Simulation summary

clean (0001)-oriented α-Al2O3 surface, C atom (in C2H5; bonded to 3 H and C) of reacted GaEt3 (split into C4H10Ga (on Al and O) and C2H5 (on Al)), coverage 0.73 per nm² / r2SCAN on r2SCAN+rVV10 geometries (remark: other products may be lower) / Bader charge of C (ground state) 0.02 e / Bader charge of C (with the core hole, counting its charge) -1.09 e / adsorbate's gain of Bader electrons with the core hole (which overstates the charge transfer) 0.10